DFT results

| Compound | Space group | Theory | Volume per atom [Å³/atom] |
|---|---|---|---|
| ScInBN3 | P-3m1 | PET-OMat-S (machine-learned potential) | 13 |